Cs2 O8 Rb1 Ta1 [I-42m], +2% (001) biaxial strain; DFT (LDA) (remark: doubtful); reciprocal of the direction-averaged inverse hole effective mass: 5.397 mₑ
Cu1 N2 Ti1 Tl1 [P-4m2]; BLYP; formation energy per atom: -0.47 eV/atom
Ga2 In1 Sb3 [P3m1]; DFT-PBE; formation energy per atom: -0.13 eV/atom
Ga1 P1, fixed AlP cell; DFT (LDA); orientationally averaged electronic relative permittivity εr,∞: 10.87; mean long-wavelength refractive index: 3.296; birefringence (ne − no): 0.000; vs observed: unstrained Ga1 P1 (F-43m): electronic permittivity 9.11 (300 K), refractive index 3.3 (at 1-2 THz)